Mg2O3Zn (P3m1), +0.8% biaxial strain in the (0001) plane / DFT (LDA) / volume 11.5 Å3/atom
AsBrHg2 (P3m1) / optB88-vdW / single-crystal elastic constant C13 12.10 GPa / single-crystal elastic constant C33 37.73 GPa / single-crystal elastic constant C44 0.68 GPa / Hill-averaged Poisson ratio 0.435
AlCoCu (I4mm) / MACE-MPA-0 (machine-learned potential) (remark: without LO-TO splitting) / highest phonon wavenumber at q = 0 (without LO–TO splitting) 284 1/cm
Al2CuNiRu (I4mm) / MACE-MPA-0 (machine-learned potential) / Hill shear modulus 57.48 GPa / E_VRH 152.9 GPa / single-crystal elastic constant C11 174.9 GPa / single-crystal elastic constant C12 147.7 GPa / single-crystal elastic constant C13 121.3 GPa / single-crystal elastic constant C33 217.7 GPa
rutile titanium(IV) oxide, -0.8% uniaxial strain along [001] / DFT-PBE (remark: doubtful) / lowest Γ-point phonon frequency excluding acoustic modes (imaginary reported as negative) -65.55 1/cm
SrTiO3 (strontium titanium trioxide) (P4mm) / DFT-PBEsol / density ρ 5.180 g/cc / average distance from each atom to its closest neighbor 2.073 Å / lattice parameter along the a axis 3.885 Å / unit-cell parameter c 3.897 Å / average nearest-neighbor distance at the 8-coordinate Sr site 2.728 Å; vs observed: SrTiO3 (Pm-3m): density = 5.13 g/cm³ (specific gravity)
MoTaS4, sheet / DFT-PBE / calculated bandgap 0.00 eV
Ti (P6/mmm), +0.8% biaxial strain in the (11-20) plane / DFT-PBE (remark: without LO-TO splitting) / highest phonon wavenumber at q = 0 (without LO–TO splitting) 211 1/cm
AlO7ScSi2 (C2), -1.5% biaxial strain in the (100) plane / GLLB-SC / m_e* 0.79 m0
Cd2AsI (P3m1), +1.5% shear strain between [0001] and [1-100] / B3PW91 / calculated direct band gap 0.831 eV
Sc2In (P63/mmc), -3.6% biaxial strain in the (10-10) plane / PET-OMAD-S (machine-learned potential) / E_strain 23.32 meV per atom / ⟨σ_∥⟩ (tension positive) -4.998 GPa
HfMoO5 (I4mm) / RPBE (remark: doubtful: it includes the strain energy of another functional's geometry) / E_f -2.30 eV per atom